Calculated properties

When the reaction NH2* + aniline → NHPh* + NH3 on NH2-functionalized α-cristobalite SiO2(101) (4.9 groups nm⁻²) (1.63 nm² supercell) is calculated with HSE06-D3(BJ)//r2SCAN+rVV10 (remark: r2SCAN+rVV10 missed its lab check on barriers; the slab has a lower form; the surface is metastable, as it has a lower form), the activation energy from the adsorbed state is 1.58 eV and the ETS relative to the separated reactants is 0.80 eV. We ran LAK with a full core hole on r2SCAN geometries on an O atom (neighbours Zn at 1.88 Å (which has 4 O), Zn at 2.00 Å (5 O), Zn at 2.05 Å (4 O), In at 2.16 Å (6 O)) in amorphous oxide with a metal composition of In:Ga:Zn = 1:3:6 (defect-free quenched model 4 in its rearranged, lower-energy state, convolved with a 1 eV broadening function, energy axis calibrated on the observed ZnO peak) (remark: not checked against measurements; a learned potential made the glass) and found that its cross section at the 1st of 4 maxima in the O K-edge NEXAFS spectrum is 0.98 Mb, its O K-edge absorption cross section at the 2nd of 4 peaks is 0.87 Mb, its peak absorption cross section σ_peak at the oxygen K edge (3rd peak out of 4) is 0.50 Mb and its peak absorption cross section σ_peak at the oxygen K edge (4th peak out of 4) is 0.42 Mb. We ran r2SCAN+rVV10 on a free-standing (0001) film of 2 cation layers cut from wurtzite (P63mc) ZnO (2×2 cell, with 2 × (F⁻ added on the positive face and H⁺ added on the negative face) per 36 Å² cell) (remark: not checked against measurements; sensitive to the arrangement of H; the k-mesh can miss a band edge) and found that its ionisation potential at the positive polar surface is 6.74 eV, its ionisation energy at the polarisation's negative face is 5.10 eV, its EA (positive polar face) is 4.73 eV, its electron affinity of the negative polar surface is 3.08 eV and its computed energy band gap (counting any surface states) is 2.02 eV. When the reaction CH3CH2CH2C* → CH3CH2CHC* + H* on Sc/Si-terminated ScSi(010) (axes c < a < b) is calculated with harmonic transition-state theory on RPBE//rev-vdW-DF2 (remark: the program warned about an electronic state), the log10(kf/s⁻¹) at 200 °C is 6.6, the log10(kf/s⁻¹) at 300 °C is 7.8, the log10(kf/s⁻¹) at 400 °C is 8.6 and the base-10 logarithm of the per-site reverse rate constant in s⁻¹ at 300 °C and unit coverages is 5.8. We ran rev-vdW-DF2 on Si-terminated Mo3Si(110) with one Mo atom 2.4 Å below the surface replaced by Ta (remark: this method missed its lab check on pure metals) and found that its E_sub (Ta replacing Mo, solid Ta and Mo as references) is -0.09 eV and its seg. energy (ref. like site at depth 4.1 Å, negative favors this site) is 0.08 eV. We ran r2SCAN+rVV10 on a surface Zn atom (bonded to 4 O; 1.7 Å below the adsorbate-free surface's top heavy atom) beside reacted ZnMe2 (split into CH3Zn (on O) and CH3 (on In)) on pristine surface of amorphous InGaZnO4 (coverage = 0.86/nm2) (remark: one small patch, and a learned potential made the glass; other products may be lower) and found that its distance from Zn to its nearest bonded O neighbour is 1.86 Å and its d_max(Zn–O) is 2.27 Å. We ran HSE06 on r2SCAN geometries (VASP) on Sc on Si's site at the intrinsic stacking fault on (111) in cubic Si in Fd-3m (charge state -1, relative to its bulk site) (remark: not checked against measurements) and found that its E_site at d = 0.4 Å from the fault center (hexagonal layer) is -0.154 eV and its E_site at d = 2.8 Å from the fault center (hexagonal layer) is -0.056 eV. When butanethiol adsorbed on amorphous HfO2 with 6.7 × 10¹⁴ F atoms/cm² (1.19 nm² supercell) is calculated with ωB97M-V//r2SCAN+rVV10 (remark: not checked against measurements; includes a rearrangement of the surface; one patch of a glass that a learned potential made; the slab has a lower form), the molecular E_ads, negative for exothermic adsorption is -1.39 eV. We ran DFT-r2SCAN on yttrium-doped Al0.83Sc0.17N, hexagonal BN-like polymorph with planarity enforced, 12.5% cation-site doping (fully relaxed Al34Sc8Y6N48 supercell, one special quasi-random structure) (remark: not checked against measurements) and found that its energy above the wurtzite phase is 152.1 meV per formula unit. We ran r2SCAN on HSE06 geometries on a silicon–oxygen divacancy (VSi–VO) in orthorhombic Si2N2O in Cmc2_1 (charge 0, spin 1, about C1 symmetry, nucleus: N with 2 Si at 1.70 to 1.71 Å, 3.0 Å from the atom with the most spin) (remark: the ground state is unsure; in a test radical the isotropic part was over 25% off the all-electron value) and found that its isotropic ¹⁴N hfcc is 32.1 MHz and its dipolar hyperfine coupling T of ¹⁴N (A∥ = A_iso + 2T) is 16.4 MHz. When dichlorobis(cyclopentadienyl)hafnium adsorbed on a full inhibitor layer of acetic acid (bound by AcOH → C2H3O2* + ½ H2; 7.6 per nm²) on bare Ru(0001) slab (1.57 nm² supercell) is calculated with rev-vdW-DF2//r2SCAN+rVV10 (remark: not checked against measurements), the molecular E_ads, negative for exothermic adsorption is -0.39 eV. We ran r2SCAN+rVV10 on a single Au adatom at an A step (with a square microfacet) of Al(111) and found that its first-neighbour Al distance at the step foot is 2.52 Å and its size of the Hirshfeld local spin moment at the step foot is 0.00 μB.